{"compound": "bare cubic TaN(100), distorted", "system": "inhibitor layer of bis(dimethylamino)dimethylsilane (bound by SiMe2(NMe2)2 → SiC4H12N* + C2H6N*), 1.54 nm² cell", "method": "optB88-vdW//r2SCAN+rVV10", "remark": "r2SCAN+rVV10 missed its lab check on layers' densities and losses; its electronic state is in doubt", "number of molecules per unit area at saturation (until sites run out or further molecules gain over 0.7 eV less than the first) [molecules per nm²]": 1.3}
{"compound": "clean Ta(110) surface", "system": "inhibitor layer of aniline (bound by aniline → C6H6N* + ½ H2), 1.23 nm² cell", "method": "rev-vdW-DF2//r2SCAN+rVV10", "remark": "r2SCAN+rVV10 missed its lab check on layers' densities and losses", "number of molecules per unit area at saturation (until sites run out or further molecules gain over 2.0 eV less than the first) [molecules per nm²]": 2.4}
{"compound": "a-HfO2 with a surface OH coverage of 6.7 per nm²", "system": "inhibitor layer of hexafluoroacetylacetone (enol) (bound by Hhfac + OH* → C5HO2F6* + H2O), 1.19 nm² cell", "method": "r2SCAN+rVV10", "remark": "this method missed its lab check on layers' densities and losses; one patch of a glass that a learned potential made", "number of molecules per unit area at saturation (until sites run out or further molecules gain over 0.8 eV less than the first) [molecules per nm²]": 2.5}
{"compound": "clean Ru(0001) surface", "system": "inhibitor layer of benzenethiol (bound by PhSH → C6H5S* + ½ H2), 1.57 nm² cell", "method": "RPBE//r2SCAN+rVV10", "remark": "r2SCAN+rVV10 missed its lab check on layers' densities and losses", "number of molecules per unit area at saturation (until sites run out or further molecules gain over 2.0 eV less than the first) [molecules per nm²]": 2.5}
{"compound": "Ru(0001) surface covered by disordered RuO2 with 3.8 OH/nm² (Ru native-oxide model)", "system": "inhibitor layer of 3-hexyne (bound by hexyne → C6H10*), 1.57 nm² cell", "method": "optB88-vdW//r2SCAN+rVV10", "remark": "r2SCAN+rVV10 missed its lab check on layers' densities and losses; its electronic state is in doubt; one more molecule would fit; one patch of a glass that a learned potential made", "number of molecules per unit area at saturation (until sites run out or further molecules gain over 0.5 eV less than the first) [molecules per nm²]": 0.6}
{"compound": "clean Cu(100) surface", "system": "inhibitor layer of butanethiol (bound by BuSH → C4H9S* + ½ H2), 1.01 nm² cell", "method": "RPBE//r2SCAN+rVV10", "remark": "r2SCAN+rVV10 missed its lab check on layers' densities and losses", "number of molecules per unit area at saturation (until sites run out or further molecules gain over 1.3 eV less than the first) [molecules per nm²]": 4.9}